r²SCAN run on γ-pentaniobium trisilicide(11-22) finished: E_surf = 2.15 J m⁻²